DFT results

Cr5Se8 (C2/m), (100) surface, ending in half a plane of Cr over Se / r²SCAN / work function: 4.71 eV